DFT-HSE06 predicts that AuPd2NiSn2 in P3m1, No. 156 has a formation enthalpy of -0.43 eV/atom.

rVV10 predicts that Sn2SSe3 in C2/m (C2/m order with 46% unlike pairs) has a formation enthalpy of -0.24 eV/atom.